Density: calculated and measured

NiBi3 (Pnma). Measurements give 10.9 g/cm³ (single crystal, X-ray density, X-ray diffraction). Calculations give 11.2 g/cm³ with PBEsol, 10.31 g/cm³ with r2SCAN and 10.9 g/cm³ with r2SCAN+rVV10.

Rb2CO3 (P21/c). Experiment gives 3.47 g/cm³. Calculations give 3.56 g/cm³ with r2SCAN and 3.71 g/cm³ with r2SCAN+rVV10.

beta-FeSe (P4/nmm). In the lab it is 6.7 g/cm³ (300 K) and 6.78 g/cm³. Calculations give 5.33 g/cm³ with r2SCAN+rVV10.

CdI2-type VBr2 (P-3m1). Experiment gives 4.58 g/cm³ (hexagonal) and 4.52 g/cm³ (CdI2 type, 293 K, pyknometry). Calculations give 4.29 g/cm³ with r2SCAN+U and 4.36 g/cm³ with r2SCAN.

γ-Ni31Si12. In the lab it is 7.56 g/cm³ (hexagonal, calculated from X-ray lattice constants) and 7.58 g/cm³ (γ, Ni31Si12 type). Calculations give 7.85 g/cm³ with PBEsol and 7.82 g/cm³ with r2SCAN.

SrCeO3 (Pnma). Experiment gives 5.81 g/cm³ (orthorhombic perovskite, 298 K, theoretical density from lattice parameters, X-ray diffraction) and 5.854 g/cm³ (perovskite, from unit-cell volume). Calculations give 5.81 g/cm³ with HSE06, 5.86 g/cm³ with PBEsol and 5.64 g/cm³ with PBE.

NpOS (P4/nmm). In the lab it is 9.71 g/cm³ (tetragonal). Calculations give 10.25 g/cm³ with PBEsol and 9.65 g/cm³ with r2SCAN.

orthorhombic Co2Si. Experiment gives 7.46 g/cm³ (X-ray). Calculations give 7.6 g/cm³ with PBE, 7.74 g/cm³ with r2SCAN and 7.882 g/cm³ with PBEsol.